We ran DD-PBE0 on HSE06 geometries on Pd replacing Zr (Pd_Zr) in monoclinic zirconium(IV) oxide (charge +1, spin 1/2, about C1 symmetry, nucleus: O with 1 Pd at 1.97 Å and 3 Zr at 2.18 to 2.32 Å, 3.97 Å from the atom with the most spin) (remark: a lower, rearranged state exists) and found that its ¹⁷O isotropic hyperfine coupling constant is 3.96 MHz, its anisotropic ¹⁷O hyperfine coupling constant b (A∥ = a + 2b) is 2.93 MHz, its eQV_zz/h at the ¹⁷O nucleus is -7.16 MHz and its integrated spin magnetization in the atom's Voronoi volume is -0.007 electrons.
We ran HSE06 on a Sc–Mg defect pair (Sc_Hf–Mg_Hf) in monoclinic hafnium(IV) oxide (charge 0, spin 1/2, about C1 symmetry, nucleus: O with 1 O at 1.33 Å, 1 Sc at 2.28 Å, 1 Hf at 2.30 Å and 1 Mg at 2.44 Å, with the most spin) and found that its ¹⁷O isotropic hyperfine coupling constant is -45.4 MHz, its anisotropic ¹⁷O hyperfine coupling constant b (A∥ = a + 2b) is -78.3 MHz, its integrated spin magnetization in the atom's Voronoi volume is 0.435 electrons, its s-orbital spin population in the atom's PAW sphere is 0.008 electrons and its integrated p spin density inside the atomic PAW sphere is 0.368 electrons.